According to hybrid DFT (HSE06), Hf3TiO2N4 (Ibca, No. 73) has a calculated band gap of 2.66 eV.
According to DFT (r2SCAN), Zr15WO9N16(10-11) (R3, No. 146) has a surface energy of 1.50 J/m2.
According to DFT (r2SCAN), the (20-23) surface of α-Ti (P63/mmc) has a surface energy of 2.15 J/m2. In experiments on Ti (P63/mmc), the mean surface energy is 1.7 J/m².
According to DFT (r2SCAN), Ir4GeSb3 (P21/m) has a formation energy of -0.24 eV/atom.
According to DFT (r2SCAN), Ca4GeSi(100) (P2_1/m, No. 11) (remark: on (100), N next to Ca, H to Si) has an energy of NH3's fragments side by side in r2SCAN of -1.51 eV.
According to DFT (r2SCAN), NiCuGe2 (Pmma, No. 51) has a density of 7.69 g/cm³, an energy above competing phases of 74 meV/atom, a cohesive energy of 4.13 eV/atom and a states at Fermi level of 0.44 per eV per atom.
According to DFT (r2SCAN), TiGeF6 (P-1, No. 2) has a net magnetic moment of 0.00 μB/atom.
At the a fit to the RPA's screening (on r²SCAN's bands) level, Cs6Pb5GaBr18 (P-1) shows an inverse range of the screening of 1.10 Å⁻¹.
At the DFT (r2SCAN) level, V3AuC2 (P6_3/mmc, No. 194) (non-spin-polarized) shows a formation energy of -0.49 eV/atom.
At the DFT (r2SCAN) level, Zr4Pt13Au3(001) (C2/m, No. 12) shows a surface energy of 1.05 J/m2.
According to DFT (r2SCAN), the neutral point defect V_N in Hf3N4 (C2/m, No. 12) has a change of the net moment by a vacancy of 0.00 μB.
At the r²SCAN+U+rVV10 level, TlFe(CO3)(SeO3) (R-3, No. 148) shows a largest atomic moment of 3.97 μB, a magnetisation of 0.00 T and a lead of parallel spins over the best other order of -21 meV per magnetic atom.